crystal & space group & functional & result \\
\hline
orthorhombic Ag$_2$PtBr$_5$ & Cmcm & r2SCAN+rVV10 & heat of formation -0.3 eV per atom \\
cubic Ba$_2$CoPaO$_6$ & Fm$\bar{3}$m & r2SCAN+U & m$_e$* 5.80 m0 \\
monoclinic TlCuPuBr$_5$ & C2/c & r2SCAN+U & absolute value of the spin moment μ$_S$ at the Pu site (SOC included) 4.68 μ_B; net μ$_{spin}$ (SOC) 4.86 μB per formula unit \\
monoclinic LuTiO$_3$Cl & C2/m & r2SCAN & splitting of the top two valence bands 0.03 eV \\
HoHP4O12 & P21/c & r2SCAN & Ho 5d orbital occupancy per atom 1.1; occupied Ho 5d band center relative to the valence band maximum -3.40 eV; H 1s orbital occupancy per atom 0.4; occupied H 1s band center relative to the valence band maximum -7.26 eV; P 3p orbital occupancy per atom 1.1; occupied P 3p band center relative to the valence band maximum -5.66 eV \\
monoclinic Mn$_3$OF$_5$ & Cm & r2SCAN+U & mean Mn Bader volume 9.4 Å^3; mean O Bader volume 14.7 Å^3; mean F Bader volume 13.8 Å^3 \\
cubic ZrTaW$_4$ & F$\bar{4}$3m & r2SCAN & imaginary part of the interband dielectric function at 0.5 eV 13; imaginary part of the interband dielectric function at 0.75 eV 14; imaginary part of the interband dielectric function at 1 eV 16; imaginary part of the interband dielectric function at 1.25 eV 19; imaginary part of the interband dielectric function at 1.5 eV 30; imaginary part of the interband dielectric function at 2 eV 32 \\
rhombohedral Ir$_3$Zn$_2$ & R$\bar{3}$m & r2SCAN & cell volume per atom 14 Å³/atom \\
pyrochlore Hg$_2$Ni$_2$SF$_6$ & - & HSE06 & magnitude of the largest Ni magnetic moment within atomic spheres 1.77 μ_B \\
orthorhombic Mg$_5$GaSn$_6$ & Cmmm & r2SCAN & Ga 4s partial density of states at the Fermi level per eV per Ga atom 0.13; Ga 4p partial density of states at the Fermi level per eV per Ga atom 0.25; Sn 5s partial density of states at the Fermi level per eV per Sn atom 0.081; Sn 5p partial density of states at the Fermi level per eV per Sn atom 0.44 \\
tetragonal Sc$_5$MgRh$_4$ & P4/mmm & r2SCAN & N(E$_F$) 0.39 per eV per atom \\
tetragonal CaNi$_2$In$_2$ & P4/nmm & r2SCAN & cell volume per atom 20 Å³/atom \\